First-principles data

At the PBE+D3 level, ordered In0.25Ga0.75Se0.75S0.25 in P3m1 (external pressure of 1 GPa) shows an electron effective mass of 0.11 m_e.